First-principles data

Compound  Space group  System  Functional  Remark  Principal HFCC A(⁷³Ge), smallest in magnitude [MHz]  Principal HFCC A(⁷³Ge), intermediate in magnitude [MHz]  ⁷³Ge A-tensor eigenvalue of largest magnitude [MHz]
diamond-cubic Ge  Fd-3m  vacancy of Ge next to interstitial F, at the measured lattice, charge -2, spin 1/2, about C1 symmetry, nucleus: Ge with 4 Ge at 2.45 to 2.46 Å, 2.46 Å from the atom with the most spin  HSE06  probably depends on the cell's size; sensitive to the k-mesh; the isotropic part lacks core polarization  -9.55  -10.2  -15.9
diamond cubic elemental silicon  Fd-3m  zinc–germanium complex (Zn(Si)–Ge(Si)), charge +1, spin 3/2, about C3v symmetry, nucleus: Ge with 3 Si at 2.39 Å and 1 Zn at 2.49 Å, part of the defect, 2.49 Å from the atom with the most spin  HSE06  the ground state is unsure; probably depends on the cell's size; sensitive to the k-mesh; the isotropic part lacks core polarization  -2.03  -2.03  -16.5
zinc-blende Si0.5Ge0.5  -  germanium vacancy (V(Ge)), an ordered alloy, charge -2, spin 1, about D2d symmetry, nucleus: Ge with 4 Si at 2.40 to 2.41 Å, 6.26 Å from the atom with the most spin, mean of 8 alike  HSE06  a lower, rearranged state exists; the state is in doubt; the isotropic part lacks core polarization  -0.68  -0.70  -1.22
low quartz (silicon(IV) oxide)  -  germanium–boron complex (Ge(Si)–B(Si)), charge 0, spin 1/2, about C1 symmetry, nucleus: Ge with 4 O at 1.72 to 1.77 Å, part of the defect, 1.77 Å from the atom with the most spin  HSE06  the isotropic part lacks core polarization  23.3  24.0  25.0